We ran HSE06 on r2SCAN geometries on an O atom (bonded to 2 Ga and 1 Zn; to 1 In, 2 Ga and 1 Zn without the defect; 2.93 Å from the defect) at an O vacancy (charge 0; the missing O was bonded to 2 In and 1 Zn; nearest metals In at 2.1 Å, In at 2.2 Å, Zn at 2.5 Å, Zn at 2.8 Å and Zn at 3.6 Å) in a-InGaZnO4 (low density, 4.75 g/cc) (remark: such values missed their lab check; a learned potential made the glass) and found that its ¹⁷O quadrupole coupling C_Q (eQV_zz/h) is 4.49 MHz.